r²SCAN+U gives ZnMoF$_5$ (#14) an elastic constant (C11) of 23.2 GPa, an elastic constant (C12) of 20.5 GPa, an elastic constant (C13) of -4.9 GPa, an elastic constant (C22) of 77.7 GPa, an elastic constant (C23) of 7.3 GPa and an elastic constant (C33) of 60.7 GPa.

DFT-r2SCAN gives Ca2Rh5Ga4 (Fmmm) an elastic constant (C11) of 193 GPa, an elastic constant (C12) of 61.1 GPa, an elastic constant (C13) of 99.5 GPa, an elastic constant (C22) of 143 GPa, an elastic constant (C23) of 96.0 GPa and an elastic constant (C33) of 190 GPa.

r²SCAN+rVV10 gives Sc5HfSb6 (C2/m) an elastic constant (C46) of 22.7 GPa.

DFT-r2SCAN gives InGa$_2$AlO$_6$ (#15) an elastic constant (C11) of 268 GPa, an elastic constant (C12) of 106 GPa, an elastic constant (C13) of 126 GPa, an elastic constant (C22) of 290 GPa, an elastic constant (C23) of 142 GPa and an elastic constant (C33) of 359 GPa.

DFT-r2SCAN predicts that CaPd$_3$In$_2$ (#194) has an elastic constant (C11) of 165 GPa, an elastic constant (C12) of 91.0 GPa, an elastic constant (C13) of 59.4 GPa, an elastic constant (C33) of 107 GPa and an elastic constant (C44) of 35.6 GPa.

DFT-r2SCAN predicts that cubic double perovskite Sr$_2$AlSbO$_6$ has an elastic constant (C11) of 302 GPa, an elastic constant (C12) of 115 GPa and an elastic constant (C44) of 138 GPa.

r²SCAN+U predicts that CoSc$_2$SnO$_6$ (#146) has an elastic constant (C15) of -4.0 GPa.

DFT-r2SCAN gives Ba$_{10}$Al$_3$Ge$_7$ (#193) an elastic constant (C11) of 62.0 GPa, an elastic constant (C12) of 22.1 GPa, an elastic constant (C13) of 14.9 GPa, an elastic constant (C33) of 56.5 GPa and an elastic constant (C44) of 15.2 GPa.

DFT-r2SCAN predicts that Mg$_3$In (#194) has an elastic constant (C11) of 71.1 GPa, an elastic constant (C12) of 32.8 GPa, an elastic constant (C13) of 33.2 GPa, an elastic constant (C33) of 59.8 GPa and an elastic constant (C44) of 9.6 GPa.

DFT-r2SCAN predicts that Na(H3PO4)(H2PO4) (P21/c) has an elastic constant (C11) of 36.0 GPa, an elastic constant (C12) of 19.3 GPa, an elastic constant (C13) of 22.8 GPa, an elastic constant (C22) of 55.2 GPa, an elastic constant (C23) of 27.5 GPa and an elastic constant (C33) of 46.5 GPa.

r²SCAN+rVV10 gives C$_9$H$_9$N$_3$O$_6$RbS$_2$V (#2) an elastic constant (C45) of 2.4 GPa, an elastic constant (C46) of -2.1 GPa and an elastic constant (C56) of 0.6 GPa.

DFT-r2SCAN gives VNi6 (R-3m) (remark: elastically unstable) an elastic constant (C11) of 381 GPa, an elastic constant (C12) of 184 GPa, an elastic constant (C13) of 124 GPa, an elastic constant (C33) of 443 GPa, an elastic constant (C44) of 37.2 GPa and an elastic constant (C14) of 77.7 GPa.